Computed values

According to HSE06, Sn₄Tl₄Ca₄LiNa₃ [#215] has a formation energy of -0.4 eV per atom.
At the r²SCAN level, TlAlGa₆La₈ [#42] shows a formation energy of -0.6 eV per atom.
According to vdW-DF-C09, Ca6Ir6AlGa2 [Immm] (remark: doubtful: it includes the strain energy of another functional's geometry) has a formation energy of -0.6 eV per atom.
According to PBEsol, Ir₃Fe₁₃ [#123] has a formation energy of 0.0 eV per atom.
At the r2SCAN+D3(BJ)-ATM level, ScYCS [#160] shows a formation energy of -1.6 eV per atom.
At the r²SCAN level, Ba2Au5As3 [P-4m2] shows a formation energy of -0.6 eV per atom.
According to HSE06, Cu₄AgNi [#164] (remark: doubtful: it includes the strain energy of another functional's geometry) has a formation energy of 0.1 eV per atom.
According to LDA, Ir₂TaMg [#123] (remark: doubtful: it includes the strain energy of another functional's geometry) has a formation energy of -0.5 eV per atom.
According to SevenNet-l3i5 (machine-learned potential), Zn₂AgLa [#225] has a formation energy of -0.3 eV per atom.
According to PBEsol, IrHf₂Si₂ [#127] has a formation energy of -1.0 eV per atom.
At the r2SCAN+rVV10 level, a nanosheet of SnGeTe₃ [#162] (layer number N = 1) shows a formation energy of -0.1 eV per atom.
According to HSE06, Pb4Sn4Se2Te5S [C2/m] has a formation energy of -0.4 eV per atom.
According to AM05, Re₂Hf [#194] (remark: doubtful: it includes the strain energy of another functional's geometry) has a formation energy of -0.4 eV per atom.
At the PBEsol level, Ge4Se5O3 [P1] shows a formation energy of -0.7 eV per atom.
According to HSE06, Pd₆Pt₂Mn [#12] (remark: not the ground state; doubtful: it includes the strain energy of another functional's geometry) has a formation energy of -0.3 eV per atom.
According to HSE06, CoFe₅MnGe [#6] (remark: doubtful: it includes the strain energy of another functional's geometry) has a formation energy of 0.0 eV per atom.